Computed values

Within PET-OMAD-S (machine-learned potential), fluorite-type Ga2Pt (Fm-3m, cubic) (+2% (110) biaxial strain, out-of-plane dimension fixed) is found to have a strain-induced change in total energy of 10.36 meV per atom and an average in-plane stress (tensile positive) of 4.376 GPa. tetragonal PbTiO3 (P4mm) (+2.4% biaxial strain in the (001) plane, other dimensions held) was studied in PW91+SOC (remark: doubtful: it relaxed to a cell whose proportions differ from the given one's by over 8%), where its strain-induced change in total energy equals 11.13 meV per atom and its average in-plane stress (tensile positive) equals 5.354 GPa. Within PET-OMat-S (machine-learned potential), YAlN2 (yttrium aluminum nitride) (P3m1, trigonal) ((0001)-plane biaxial strain: -2%) is found to have a strain-induced change in total energy of 6.466 meV per atom and an average in-plane stress (tensile positive) of -3.758 GPa. ZrPtGe (zirconium platinum germanide) (F-43m, cubic) (-3% uniaxial strain parallel to [110]) was studied in PBE, where its strain-induced change in total energy equals 9.418 meV per atom and its uniaxial stress σ (positive in tension) equals -4.935 GPa. hexagonal diamond silicon (+2.25% shear, axes [1-100] and [11-20]) was studied in WC, where its strain-induced change in total energy equals 2.070 meV per atom and its shear stress equals 1.438 GPa. zinc blende Si0.5Ge0.5 ((001)-plane biaxial strain: +0.5%) was studied in PET-OMat-S (machine-learned potential), where its strain-induced change in total energy equals 0.364 meV per atom and its average in-plane stress (tensile positive) equals 0.604 GPa. Within MACE-MPA-0+D3(BJ) (machine-learned potential), GaBNP (P3m1, trigonal) ((0001)-plane biaxial strain: +3.6%) is found to have a strain-induced change in total energy of 23.02 meV per atom and an average in-plane stress (tensile positive) of 8.232 GPa. ordered Ge0.5Si0.5C (P-4m2, tetragonal) (+1% uniaxial strain parallel to [001]) was studied in PET-MAD-S 1.6 (machine-learned potential), where its strain-induced change in total energy equals 1.025 meV per atom and its uniaxial stress σ (positive in tension) equals 2.918 GPa. AlBP2 (P-4m2) (-2.25% biaxial strain in the (110) plane, other dimensions held) was studied in PET-OMat-S (machine-learned potential), where its strain-induced change in total energy equals 14.29 meV per atom and its average in-plane stress (tensile positive) equals -6.601 GPa. ordered Ge0.25Si0.75 (P-4m2, tetragonal) (+1.5% shear, axes [110] and [001]) was studied in LAK, where its strain-induced change in total energy equals 1.236 meV per atom and its shear stress equals 1.248 GPa. Within PBEsol, antifluorite sodium oxide (-1% uniaxial strain parallel to [001]) is found to have a strain-induced change in total energy of 0.465 meV per atom and a uniaxial stress σ (positive in tension) of -1.020 GPa. silicon carbide (SiC) (P3m1, trigonal) (+2% uniaxial strain parallel to [1-100]) was studied in PBEsol, where its strain-induced change in total energy equals 5.818 meV per atom and its uniaxial stress σ (positive in tension) equals 8.681 GPa. magnesium silicide (Mg2Si) (Fm-3m, cubic) (-1.5% uniaxial strain parallel to [001]) was studied in r2SCAN+rVV10, where its strain-induced change in total energy equals 1.843 meV per atom and its uniaxial stress σ (positive in tension) equals -1.874 GPa. L12 ZrIr3 (Pm-3m) (-1.5% biaxial strain in the (001) plane) was studied in PET-OMAD-S (machine-learned potential), where its strain-induced change in total energy equals 9.194 meV per atom and its average in-plane stress (tensile positive) equals -6.599 GPa. Within r²SCAN, HfSiC2 (R3m, rhombohedral) (+2% uniaxial strain parallel to [0001]) is found to have a strain-induced change in total energy of 5.440 meV per atom and a uniaxial stress σ (positive in tension) of 6.704 GPa. Within PBE, ZrSiC2 (P3m1, trigonal) ((0001)-plane biaxial strain: -1.5%) is found to have a strain-induced change in total energy of 4.582 meV per atom and an average in-plane stress (tensile positive) of -3.555 GPa. zinc-blende InP (F-43m) (+0.75% biaxial strain in the (111) plane) was studied in MACE-MPA-0 (machine-learned potential), where its strain-induced change in total energy equals 1.232 meV per atom and its average in-plane stress (tensile positive) equals 0.975 GPa. Within LAK, ordered Sn0.25Si0.75 (P3m1, trigonal) ((0001)-plane biaxial strain: -2%) is found to have a strain-induced change in total energy of 11.80 meV per atom and an average in-plane stress (tensile positive) of -4.012 GPa. AlGaBAs3 (P3m1, trigonal) ((11-20)-plane biaxial strain: +2%) was studied in PBEsol, where its strain-induced change in total energy equals 8.922 meV per atom and its average in-plane stress (tensile positive) equals 3.538 GPa. Within r²SCAN, lithium calcium germanate (Li2CaGeO4) (I-42m, tetragonal) ((001)-plane biaxial strain: +1.5%) is found to have a strain-induced change in total energy of 2.130 meV per atom and an average in-plane stress (tensile positive) of 2.756 GPa. Within rev-vdW-DF2, AlGa2BN4 (P-42m, tetragonal) ((001)-plane biaxial strain: +1.5%) is found to have a strain-induced change in total energy of 4.295 meV per atom and an average in-plane stress (tensile positive) of 4.935 GPa. ordered Mg0.5Zn0.5O (R3m, rhombohedral) (under uniaxial strain of +2.25% in the [11-20] direction, other dimensions fixed) was studied in PBE+D3, where its strain-induced change in total energy equals 3.781 meV per atom and its uniaxial stress σ (positive in tension) equals 4.281 GPa. platinum(II) sulfide (PtS) (P42/mmc, tetragonal) (under uniaxial strain of +3% in the [001] direction, other dimensions fixed) was studied in GFN1-xTB (tight binding) (remark: doubtful: it relaxed to a cell whose proportions differ from the given one's by over 8%), where its strain-induced change in total energy equals 12.41 meV per atom and its uniaxial stress σ (positive in tension) equals 6.800 GPa. perovskite potassium magnesium fluoride ((001)-plane biaxial strain: +2.4%) was studied in PBEsol, where its strain-induced change in total energy equals 6.065 meV per atom and its average in-plane stress (tensile positive) equals 3.348 GPa.